First-principles data

GGA-PBEsol run on Ruddlesden-Popper Ba₂ZrO₄(100) surface (I4/mmm), 10.4 Å film finished: E_surf = 0.91 J m⁻²
r²SCAN run on rubidium hexafluoroscandate (Fm3̄m) finished: theoretical E_gap = 7.07 eV